Computed values

[HSE06] ZnGaAlO4 (Imma): calculated Eg = 5.04 eV
[PBEsol] cubic BaKSb (110) (F-43m, cubic), 11.5 Å slab: calculated minimum direct energy gap = 0.996 eV
[HSE06+D3(BJ)] tetragonal Nb5Se2 (I4/mmm, tetragonal): N(E) within ~0.2 eV of EF = 0.530 states/eV per atom
[PET-OMat-S (machine-learned potential)] rhombohedral Ga4NiPd3 (R3, rhombohedral): formation energy from the elements = -0.57 eV per atom
[r2SCAN+rVV10] tetragonal RhIr3 (100) (I4/mmm, tetragonal), 3.8 Å slab: N(E) within ~0.2 eV of EF = 1.847 states/eV per atom
[r2SCAN] In4HgSe3 (Pmn21), (110) surface, 12.0 Å film: conduction band minimum below the vacuum level = 3.87 eV
[HSE06] Cu4Mn3Ge2, (10-10) thin film, around 12 Å in thickness, indices relative to the ordered structure's axes, outermost Cu exchanged for Pd: calculated Eg = 0.00 eV
[PET-OMat-S (machine-learned potential)] Ca3ZnAl3Sn2 (P-62m): cell volume per atom = 23.6 Å³ per atom
[rev-vdW-DF2] AgPd3Zn2Si4 (C2): N(E) within ~0.4 eV of EF = 0.281 states/eV per atom
[SCAN+rVV10] cubic AlFeMnV (F-43m, cubic), germanium-on-aluminum substitution (Ge_Al), sublattice concentration 1/8 (remark: doubtful: it includes the strain energy of another functional's geometry): substitution energy E_sub = -0.02 eV
[TM] orthorhombic AlInCaS4 (Cmcm, orthorhombic), neutral indium-on-aluminum antisite (InAl), relative to the pure elements, supercell of 28 atoms (remark: doubtful: it includes the strain energy of another functional's geometry): energy of formation = 1.34 eV
[PBEsol] hexagonal AlMn4C2As (11-20) (P-6m2, hexagonal), 4.4 Å slab: average distance from each atom to its closest neighbor = 2.035 Å, extent of the slab's atomic coordinates along the surface normal = 3.726 Å, smallest interatomic separation = 1.832 Å
[PET-MAD-S 1.6+D3(BJ) (machine-learned potential)] monoclinic Zn4Cd4Te3S5 (Cm, monoclinic): formation energy from the elements = -0.74 eV per atom
[HSE06] monoclinic Cd3Mg3S5Te (Cm, monoclinic), neutral magnesium-on-cadmium antisite (MgCd) (site 3 of 3), relative to the pure elements, supercell of 36 atoms (remark: doubtful: it includes the strain energy of another functional's geometry): energy of formation = -1.55 eV
[MS0] Sr2AgAuO4 (C2/m), neutral F interstitial, 24-atom cell, from the pure elements (remark: doubtful: it includes the strain energy of another functional's geometry): energy of formation = -1.15 eV
[r2SCAN] monoclinic GaBi3O6 (P2_1/c, monoclinic): B0 = 140 GPa
[LAK] BaGaGe (P63/mmc), Si substituting for Ge, 25% Si: N(E) within ~0.4 eV of EF = 0.413 states/eV per atom
[r2SCAN] cubic La4PoTe3 (Pm-3m, cubic), neutral polonium-site vacancy (VPo), supercell of 32 atoms: mean outward NN displacement Δr around the defect = -0.128 Å, greatest distance moved by any host atom = 0.128 Å
[MVS] tetragonal Al5CoCr (P4/mmm, tetragonal), neutral chromium-on-cobalt antisite (CrCo), supercell of 28 atoms: N(E) within ~0.4 eV of EF = 0.398 states/eV per atom, near-EF spin polarization = -4.36 %, M_tot per cell = 15.35 Bohr magnetons, maximum atom-resolved spin moment = 3.391 Bohr magnetons
[LDA] tetragonal CuMoZr2 (110) (P4/mmm, tetragonal), 4.7 Å slab: vacuum work function = 3.75 eV
[BEEF-vdW] monoclinic TiHf3Pb4O12 (Pm, monoclinic), antimony-on-lead substitution (SbPb) (site 3 of 3), sublattice concentration 1/8 (remark: doubtful: it includes the strain energy of another functional's geometry): substitution energy E_sub = 1.76 eV
[PBEsol] rhombohedral WNb2TaC4 (R3m, rhombohedral): N(E) within ~0.2 eV of EF = 0.344 states/eV per atom, GH = 217.6 GPa, Hill-averaged Young's modulus = 538.7 GPa, second-order elastic constant C11 = 617.1 GPa, second-order elastic constant C12 = 183.6 GPa, second-order elastic constant C13 = 227.7 GPa
[MACE-MPA-0 (machine-learned potential)] trigonal Ag2PdY3 (P-3m1, trigonal): B0 = 69 GPa
[r2SCAN+rVV10] trigonal MoNbSeTe3 (P3m1, trigonal): a = 3.561 Å, length of lattice vector c = 13.85 Å